[r2SCAN+rVV10 with HSE06 band edges] GaAlSb2 (P-4m2), Rh on Ga's site, an ordered alloy, in the growth that favours it most, with chemical potentials relative to the elements of -1.83 eV for Rh and -0.41 eV for Ga (remark: not checked against measurements): formation energy with Fermi level at valence band top (charge -1) = 3.82 eV, formation energy with Fermi level at valence band top (charge -2) = 4.92 eV, formation energy with Fermi level at valence band top (charge -3) = 6.57 eV